| formula | case | method | remark | lower limit of log10 of the uptake rate on Mo(110) over that on methylated SiO2 (250 °C) | lower limit of log10 of the uptake rate on Mo(110) over that on methylated SiO2 (400 °C) | lower limit of log10 of the uptake rate on Mo(110) over that on methylated SiO2 (550 °C) | upper limit of log10 of the uptake rate on Mo(110) over that on methylated SiO2 (250 °C) | upper limit of log10 of the uptake rate on Mo(110) over that on methylated SiO2 (400 °C) | upper limit of log10 of the uptake rate on Mo(110) over that on methylated SiO2 (550 °C) |
|---|---|---|---|---|---|---|---|---|---|
| bare Mo(110) versus amorphous SiO2 with 4.1 Si-CH3 per nm² | initial uptake of MoCl5 after the inhibitor (dimethylamino)trimethylsilane (100 Pa; a full layer wherever it stays), at 10 Pa precursor | transition-state theory on rev-vdW-DF2//r²SCAN+rVV10 (no better than guessing on published processes) | this method missed its lab check on sticking probabilities; first steps on ideal surfaces, not a film's selectivity; one patch of a glass that a learned potential made; the limits are for a further step that takes 1 s or no time; the slab may have a lower form; this approach missed its lab check on selectivity; uptake on Mo(110) may be too high | 18.9 | 15.8 | 13.8 | 22.2 | 18.4 | 16.0 |